First-principles data

crystal & symmetry & system & functional & remark & result \\
\hline
monoclinic Rb$_5$H$_3$Cl$_2$ (010) & C2/m & film 8.7 angstroms in thickness & DFT (PBEsol) & doubtful: the cells may differ in a second way, such as a distortion that only some of them made, so their differences needn't come from the stated change & electron affinity χ 0.8 eV \\
monoclinic lithium hydroselenide & Cc & neutral Li vacancy (VLi), 72 atoms/cell & DD-RSH-CAM & doubtful: the k-mesh, or the interpolation on it, may be too coarse & calculated largest spacing between adjacent energy levels near the Fermi level 3.843 eV \\
hexagonal ScPd$_2$Zn$_3$ & P6/mmm & Pt replacing Pd (PtPd), Pt doping level: 8.33% & r2SCAN meta-GGA & - & unit-cell edge length a 5.079 Å; cell parameter along the c axis 4.298 Å; mean dopant–neighbour distance over the 12 closest atoms 2.765 Å; change in average atomic volume 0.030 % \\
hexagonal MoPt$_3$Ni$_3$ & P6$_3$/m & neutral Ni vacancy (VNi), 28 atoms/cell & r2SCAN meta-GGA & - & near-Fermi-level density of states (DOS, window half-width ≈ 0.4 eV) 0.914 states/eV per atom \\
Ta2MoSe4Te2 & P3m1 & Cl substituting for Te (site 2 of 2), 1 in 8 & HSE06 hybrid DFT & doubtful: the cells may differ in a second way, such as a distortion that only some of them made, so their differences needn't come from the stated change & near-Fermi-level density of states (DOS, window half-width ≈ 0.4 eV) 0.398 states/eV per atom \\
orthorhombic V$_2$WCr$_3$ & Cmmm & - & HSE06 hybrid DFT & - & calculated E$_{gap}$ 0.0 eV \\
RhIn2 & P-62m & (10-10) surface, 12.8 Å film & HSE06 hybrid DFT & - & calculated E$_{gap}$ 0.0 eV \\
orthorhombic MgScPt & Pnma & - & HISS & - & calculated E$_{gap}$ 0.0 eV \\
triclinic ZrSn$_3$Se$_8$ & P$\bar{1}$ & - & MS-PBEl & - & calculated gap between the highest occupied and lowest unoccupied levels 0.000 eV \\
tetragonal copper iron tin sulphide & P$\bar{4}$2m & - & DFT (PBEsol) & - & near-Fermi-level density of states (DOS, window half-width ≈ 0.4 eV) 0.404 states/eV per atom; spin polarization near the Fermi level -47.32 %; maximum site-projected spin moment 2.936 μ_B \\
tetragonal BaIrGe & P4/nmm & As replacing Ge (AsGe), substitution level 1/16 & DFT (PBEsol) & - & near-Fermi-level density of states (DOS, window half-width ≈ 0.4 eV) 0.598 states/eV per atom \\
orthorhombic Au$_3$Cu$_2$ (001) & Immm & film 22.5 angstroms in thickness & DFT (PBEsol) & - & work function φ 5.1 eV \\
CaZn2AlSi & I-4m2 & (100) surface, 4.0 Å film & HSE06 hybrid DFT & doubtful & near-Fermi-level density of states (DOS, window half-width ≈ 0.2 eV) 0.520 states/eV per atom \\
tetragonal NiHfAs$_2$ & P4/nmm & - & DFT-LDA & without LO-TO splitting & highest Γ-point phonon frequency 266 1/cm \\
LiFeSi$_2$O$_6$ pyroxene & C2/c & Mn replacing Fe (MnFe), substitution level 1/4 & HSE06 hybrid DFT & not the ground state & calculated largest spacing between adjacent energy levels near the Fermi level 3.239 eV; calculated gap between the highest occupied and lowest unoccupied levels 3.239 eV; net spin magnetisation per cell 19 μ_B; maximum site-projected spin moment 4.157 μ_B \\
orthorhombic La$_3$FeC$_3$ (001) & Cmcm & film 10.9 angstroms in thickness & HSE12s & - & near-Fermi-level density of states (DOS, window half-width ≈ 0.2 eV) 0.395 states/eV per atom; spin polarization near the Fermi level 11.43 %; maximum site-projected spin moment 2.290 μ_B \\